{"compound": "gaseous InMe3(NHMe2)⁺", "system": "doublet, cation of: (dimethylamine)trimethylindium", "method": "ωB97X-D3(BJ)", "zero-point energy [eV]": 5.468}
{"compound": "gaseous RhI(CO)3", "system": "name: tricarbonyliodorhodium", "method": "ωB97X-D3(BJ)", "zero-point energy [eV]": 0.700, "lowest harmonic wavenumber [cm-1]": 45, "highest harmonic wavenumber [cm-1]": 2265}
{"compound": "gaseous Sb4⁻", "system": "doublet, anion of: tetraantimony", "method": "ωB97X-D3(BJ)", "zero-point energy [eV]": 0.067}
{"compound": "gaseous MoCl4(NCMe)", "system": "name: (acetonitrile)tetrachloromolybdenum", "method": "ωB97X-D3(BJ)", "zero-point energy [eV]": 1.445}
{"compound": "gaseous SnH2F", "system": "name: fluorodihydridotin", "method": "ωB97X-D3(BJ)", "zero-point energy [eV]": 0.383}
{"compound": "gaseous FeCp(OH)", "system": "name: (cyclopentadienyl)(hydroxo)iron", "method": "ωB97X-D3(BJ)", "zero-point energy [eV]": 2.610}
{"compound": "gaseous SnOCl", "system": "name: chlorooxotin", "method": "ωB97X-D3(BJ)", "zero-point energy [eV]": 0.067}
{"compound": "gaseous Ru(dmae)⁻", "system": "quintet, anion of: (2-dimethylaminoethoxo)ruthenium", "method": "ωB97X-D3(BJ)", "zero-point energy [eV]": 3.896}
{"compound": "gaseous Ir(acac)(cod)", "system": "name: (acetylacetonato)(1,5-cyclooctadiene)iridium", "method": "ωB97X-D3(BJ)", "zero-point energy [eV]": 8.156}
{"compound": "gaseous CF3CH2CHF2", "system": "name: 1,1,1,3,3-pentafluoropropane", "method": "ωB97X-D3(BJ)", "zero-point energy [eV]": 1.820}
{"compound": "gaseous SnCl2", "system": "name: tin dichloride", "method": "ωB97X-D3(BJ)", "zero-point energy [eV]": 0.053}
{"compound": "gaseous GaOF", "system": "name: fluorooxogallium", "method": "ωB97X-D3(BJ)", "zero-point energy [eV]": 0.129}
{"compound": "gaseous SiCl2(NEtMe)⁻", "system": "singlet, anion of: dichloro(ethylmethylamido)silicon", "method": "ωB97X-D3(BJ)", "zero-point energy [eV]": 3.094}
{"compound": "gaseous TiCp(NH2)3⁻", "system": "doublet, anion of: triamido(cyclopentadienyl)titanium", "method": "ωB97X-D3(BJ)", "zero-point energy [eV]": 4.233}
{"compound": "gaseous iPrCpH⁺", "system": "doublet, cation of: 1-isopropylcyclopentadiene", "method": "ωB97X-D3(BJ)", "zero-point energy [eV]": 4.857}
{"compound": "gaseous InMe2F⁻", "system": "doublet, anion of: fluorodimethylindium", "method": "ωB97X-D3(BJ)", "zero-point energy [eV]": 1.919}